First-principles data

Q: What does GGA-PBEsol give for a neutral ruthenium-on-beryllium antisite (Ru_{Be}) (site 1 of 2) in Be2Ru (P6_3/mmc) (36-site supercell, μ_Be at the Be-rich limit)?
A: The ΔEf is 2.9 eV.

Task: estimate the HSE06+D3(BJ) result for a neutral vacancy on the selenium sublattice (V_{Se}) (site 3 of 10) in Pt2Se10Ta2Ti (P1) (30-atom cell, chemical potentials of the pure elements) (remark: doubtful: it includes the strain energy of another functional's geometry).
Answer: ΔEf 2.2 eV

Task: estimate the r²SCAN+rVV10 result for a neutral vacancy on the selenium sublattice (V_{Se}) (site 2 of 5) in MoSe5Te3W3 (P1) (24-atom cell, chemical potentials of the pure elements).
Answer: ΔEf 3.4 eV

Q: What does LDA give for a neutral vacancy on the aluminum sublattice (V_{Al}) (site 1 of 4) in Al4As5In3P2 (Cm) (42-atom cell, chemical potentials of the pure elements) (remark: doubtful: it includes the strain energy of another functional's geometry)?
A: The ΔEf is 4.4 eV.

Task: estimate the r²SCAN result for a neutral vacancy on the nickel sublattice (V_{Ni}) (next to 4 B, 4 Fe and 7 Ni) in B2FeNi3 (C2) (36-atom cell, chemical potentials of the pure elements) (remark: doubtful: it includes the strain energy of another functional's geometry).
Answer: ΔEf 1.5 eV

Task: estimate the HSE result for a neutral silicon self-interstitial (Si_{i}) in Ge7Si3Sn6 (Pm) (32-atom cell, chemical potentials of the pure elements) (remark: doubtful: it includes the strain energy of another functional's geometry).
Answer: ΔEf 2.4 eV

Q: What does HSE give for a neutral vacancy on the arsenic sublattice (V_{As}) (8-fold site) in As2CdSr2 (Cmc2_1) (30-atom cell, chemical potentials of the pure elements) (remark: doubtful: it includes the strain energy of another functional's geometry)?
A: The ΔEf is 3.3 eV.

Q: What does HSE give for a neutral tantalum-on-antimony antisite (Ta_{Sb}) in Sb2TaTi5 (P-4m2) (32-atom cell, chemical potentials of the pure elements) (remark: doubtful: it includes the strain energy of another functional's geometry)?
A: The ΔEf is 1.0 eV.

Q: What does MACE-MPA-0 (machine-learned potential) give for a neutral Ti vacancy (site 2 of 2) in NbTi3O8 (Immm) (36-atom cell, from the pure elements)?
A: The ΔEf is 5.6 eV.

Task: estimate the r²SCAN result for a neutral Co vacancy in FeCo2PtNi4 (P4mm) (32-atom cell, from the pure elements).
Answer: ΔEf 1.7 eV

Task: estimate the rVV10 result for a neutral vacancy on the sulfur sublattice (V_{S}) (site 3 of 4) in S4Se6Sn4Zr (P3m1) (45-atom cell, chemical potentials of the pure elements).
Answer: ΔEf 1.2 eV

Task: estimate the r²SCAN result for a neutral vacancy on the aluminum sublattice (V_{Al}) (site 1 of 3) in Al5Ti2 (P-1) (28-site supercell, μ_Al at the Al-rich limit).
Answer: ΔEf 1.8 eV

Q: What does rVV10 give for a neutral gold self-interstitial (Au_{i}) in Au3Pt2Y3 (P31m) (24-atom cell, chemical potentials of the pure elements) (remark: doubtful: it includes the strain energy of another functional's geometry)?
A: The ΔEf is 0.5 eV.

Task: estimate the GGA-PBEsol result for a neutral vacancy on the nickel sublattice (V_{Ni}) (site 3 of 3) in Co6IrNi5 (Cmmm) (36-atom cell, chemical potentials of the pure elements).
Answer: ΔEf 2.0 eV

Task: estimate the GGA-PBEsol result for a neutral palladium self-interstitial (Pd_{i}) in AsLuPd (P31m) (27-atom cell, chemical potentials of the pure elements).
Answer: ΔEf 2.7 eV

Q: What does MACE-MPA-0 (machine-learned potential) give for a neutral vacancy on the magnesium sublattice (V_{Mg}) (site 2 of 3) in CdMg3S6Zn2 (Cm) (36-atom cell, chemical potentials of the pure elements)?
A: The ΔEf is 4.9 eV.